* Al4As3Sb (I-42m): GFN1-xTB (tight binding) (remark: without LO-TO splitting) highest phonon wavenumber at q = 0 (without LO–TO splitting) 356 cm⁻¹
* B3 ZnO: PBE0@PBE computed band gap 3.2 eV; vs measured: band gap 3.27 eV (zinc blende)
* Ti₂InC MAX phase: DFT (PBEsol) electronic DOS in a window of about ±0.2 eV centered on the Fermi energy 0.311 states/eV per atom
* InB₃N₄ (P4̄3m, #215): DFT (PBEsol) volume per atom 8 Å3/atom